Simulation summary

formula	symmetry	case	functional	remark	result
BaMnPtO₆	P312, #149	(112̄0) surface plane, 5.1 Å slab	r2SCAN+rVV10	-	surface energy per unit area 0.99 J m⁻²
In₂Al₂GaP₄As	Imm2, #44	-	PET-OMAD-S (machine-learned potential)	-	formation energy -0.37 eV per atom
GeSi₆C	R3m, #160	(112̄0) surface plane, 3.7 Å slab	r2SCAN	-	avg. NN distance rNN 2.098 Å; height difference between the highest and lowest nuclei in the film 2.547 Å; minimum interatomic distance 1.808 Å
Mg₆NiO₈	Fm3̄m, #225	neutral interstitial Li atom, 60-site supercell	r2SCAN	-	net magnetic moment of the simulation cell (spin only) 1 Bohr magnetons; maximum local spin moment 0.839 Bohr magnetons
MgSc₃Au₂	Pmc2₁, #26	Sn dopant on a Mg site, substitution level 1/4	r2SCAN	-	a-axis lattice constant 4.677 Å; lattice parameter b 8.408 Å; cell parameter along the c axis 6.362 Å; avg. dopant–NN distance (13 neighbors) 3.202 Å; volume change per atom 0.103 %
CaAgTeF	P4/nmm, #129	-	SOGGA	-	effective mass of electrons 0.20 m0
MnAl2	Cmcm	-	r2SCAN	not the ground state	electronic density of states near the Fermi level (within about 0.4 eV) 0.435 states/eV per atom; DOS spin polarization near EF -29.69 %; maximum local spin moment 2.742 Bohr magnetons
FeCo₄Al₅	P4/mmm, #123	-	PBEsol+DMFT	-	maximum PM-phase persistent d-shell moment 0.452 Bohr magnetons; maximum short-time (τ = 0) d-shell moment 1.668 Bohr magnetons; quasiparticle mass renormalization 1.480
Au5Cu4	I4/mmm	(001) surface, 7.3 Å film	SG4	doubtful: it includes the strain energy of another functional's geometry	surface energy per unit area 1.45 J m⁻²
Ba₃LaAg₄	P4/mmm, #123	(110) surface plane, 5.6 Å slab	PBEsol	-	surface energy per unit area 0.51 J m⁻²
Zr₂Sn	I4/mmm, #139	neutral Zr self-interstitial, 27-atom simulation cell, Sn-rich chemical potentials	GAM	doubtful: it includes the strain energy of another functional's geometry	defect formation enthalpy ΔHf 7.09 eV
Hf₂Sb	I4/mmm, #139	(001) surface plane, 18.9 Å slab	HSEsol	-	electronic density of states near the Fermi level (within about 0.2 eV) 0.895 states/eV per atom
MnFe₇	P4/mmm, #123	-	r2SCAN	doubtful: the cells may be in different spin or electronic states, so their differences needn't come from the stated change	electronic density of states near the Fermi level (within about 0.4 eV) 0.630 states/eV per atom; DOS spin polarization near EF -13.93 %; maximum local spin moment 2.781 Bohr magnetons
Sn₂HgS₃	I4/mmm, #139	(100) surface plane, 3.9 Å slab	HSE06	-	ionization potential 6.00 eV
Pd3In2As	Cmc21	(100) surface, 5.8 Å film	BEEF-vdW	doubtful: the cells may differ in a second way, such as a distortion that only some of them made, so their differences needn't come from the stated change	electron work function 4.57 eV
Sc6SbS4	P21/m	-	r2SCAN	-	a-axis lattice constant 3.766 Å; lattice parameter b 18.68 Å; cell parameter along the c axis 6.342 Å